Calculated properties

We ran HISS on an interfacial N dangling bond backed by two Si and one Ga, with F added, in Si3N4 on the polar faces of GaN (Ga-face (0001) GaN/a-Si3N4 interface 1, 1.1 Å into the Si3N4) (remark: one site in one model; shallow levels aren't counted; a lower structure may be missing; the passivant doesn't stay bonded at the defect; the defect moves or rebonds away from this site; a nearby site is lower; a lower state of another sort isn't counted; the carrier is trapped on other atoms nearby) and found that its energetically favoured charge state with EF at the top of the GaN valence band is 1 e and its q(EF = E_CBM), GaN is -2 e.

When oxygen vacancy near the Al2SiO5/GaN(0001) interface (3.7 Angstrom into the amorphous Al2SiO5 layer from interface 2, the N-face (000-1) GaN/Al2SiO5 interface, site bonded to 1 Al, 1 Si) is calculated with HSE06 hybrid DFT (remark: one site in one model; shallow levels aren't counted; includes a wider rearrangement of the stack; a lower structure may be missing), the energetically favoured charge state with EF at the top of the GaN valence band is 2 e and the q(EF = E_CBM), GaN is 0.00 e.

When a V_N–Cl pair near the SiO2/GaN(1-100) heterointerface (0.5 Å deep in GaN, measured from interface 1) is calculated with HISS (remark: one site in one model; shallow levels aren't counted; includes a wider rearrangement of the stack; its depth differs with its charge), the energetically favoured charge state with EF at the top of the GaN valence band is 2 e and the q(EF = E_CBM), GaN is 0.00 e.

When the N_O centre near the interface of Al2O3-capped GaN(0001) (4.6 Å into amorphous Al2O3 from interface 2 (N face, (000-1), of GaN), site bonded to 3 Al) is calculated with HSE06 hybrid DFT (remark: one site in one model; shallow levels aren't counted), the energetically favoured charge state with EF at the top of the GaN valence band is 1 e and the q(EF = E_CBM), GaN is -1 e.